transition-state theory on optB88-vdW//r2SCAN+rVV10 gives the reaction [C6H6N]* + MoCl5 → Cl* + [C6H6N]MoCl4 at a full inhibitor layer of aniline (bound by aniline + OH* → C6H6N* + H2O; 2.7 per nm²) on a-MoO<sub>3</sub> surface (4.1 OH nm⁻²) representing the native oxide of molybdenum (supercell area 1.46 nm², p<sub>gas</sub> = 10 Pa) (remark: not checked against measurements; from a constrained structure, not a true saddle; one patch of a glass that a learned potential made; with estimated vibrations) a decadic logarithm of the rate coefficient in s⁻¹ for reaction out of the adsorbed state at 400 °C of 1.4.
harmonic transition-state theory on r2SCAN+rVV10//rev-vdW-DF2 gives the carbon-depositing step CCCCC* → CCCC* + C* on silicon-terminated CoSi<sub>2</sub>(111) (remark: the same calculation in rev-vdW-DF2 missed its lab check on barriers; the surface itself rearranges; the barrier may be far too high, as the path may not begin at the reactant's lowest pose) a log10 of the forward rate constant in s⁻¹ at 200 °C of -1.2, a log10 of the forward rate constant in s⁻¹ at 300 °C of 1.4, a log10 of the forward rate constant in s⁻¹ at 400 °C of 3.1 and a log10 of the reverse rate constant in s⁻¹ at 300 °C, per site at unit coverages of 8.4.
r2SCAN-D4//PBE0-D3(BJ) gives the gas-phase reaction HfF4 + H2S → HfF3(SH) + HF (remark: not checked against measurements; the saddle lies below the separated products; the barrier from the reactants' complex may be much higher) an enthalpy of activation at 298 K (one step, relative to separated reactants) of 38.3 kJ mol⁻¹.
HSE06 on r2SCAN geometries predicts that a Zn atom (bonded to 4 O; 2.36 Å from the defect) at interstitial H (charge -1; as a hydroxyl; nearest metals Zn at 2.4 Å, Zn at 2.5 Å, In at 2.6 Å, In at 2.6 Å and In at 3.1 Å) in In-Ga-Zn oxide (amorphous, 5:1:6 metal atomic ratio) (remark: such values missed their lab check; a learned potential made the glass; it may ionize in a larger cell; metals trap two of the electrons, and in HSE06 such forms are almost never as stable as charge +1; includes a lasting rearrangement of the glass) has a ⁶⁷Zn quadrupole coupling constant (C_Q) of -28.8 MHz.